Task: estimate the PBEsol result for K3TaNb2O9 [#8] (remark: doubtful).
Answer: hole mass (harmonic mean over directions) 1.821 m_e

Task: estimate the rSCAN result for LaLuO3 [P3m1] (on the lattice of LaScO3) (remark: doubtful).
Answer: hole mass (harmonic mean over directions) 1.143 m_e

Q: What does GLLB-SC give for ordered Ga0.5Al0.5N [#31] (+2.4% uniaxial strain along [100])?
A: The hole mass (harmonic mean over directions) is 0.678 m_e.

Q: What does PBE give for CdZn2S3 [#156] (-1.2% uniaxial strain along [1-100])?
A: The hole mass (harmonic mean over directions) is 0.488 m_e, the energy relative to the unstrained cell is 0.792 meV/atom and the uniaxial stress, positive in tension is -0.858 GPa.